Simulation summary

| crystal | space group | theory | remark | net magnetization [μB/atom] | experiment |
|---|---|---|---|---|---|
| Sr2Zr7O16 | R-3, no. 148 | r2SCAN+rVV10 | - | 0.00 | - |
| NaCl-type YAs | - | DFT (PBEsol) | - | 0.00 | - |
| Mg3Fe8Cd | R3m, no. 160 | DFT (r2SCAN) | - | 1.70 | - |
| DyCo12B6 | R-3m, no. 166 | DFT (r2SCAN) | 4f moments left out | 0.50 | saturation moment per atom 0.311 μB (SrNi12B6 type, 4.2 K) |
| Ti4O5 | I4/m | r2SCAN+rVV10 | - | 0.00 | - |
| CaTl2Bi | P4/mmm, no. 123 | r2SCAN+rVV10 | - | 0.00 | - |
| SrSi4O9 | P321 | hybrid DFT (HSE06) | - | 0.00 | - |
| V3N2 | Pmn21 | DFT (r2SCAN) | - | 0.00 | - |